Simulation summary

wurtzite gallium mononitride (space group No. 186), Li$_{i}$–B$_{Ga}$ center, charge +1, Cs symmetry, local vibrational mode: the 3rd highest of 9, in a phonon gap by r²SCAN => modal KE fraction (N neighbour, 1.69 Å from defect B) 0.23, modal KE fraction (N neighbour, 1.67 Å from defect B) 0.20, modal KE fraction (N neighbour, 1.58 Å from defect B) 0.19, fraction of the mode's kinetic energy localized on the defect's B atom 0.10, fraction of the mode's kinetic energy localized on the defect's Li atom 0.04, modal KE fraction (N neighbour, 1.79 Å from defect B) 0.02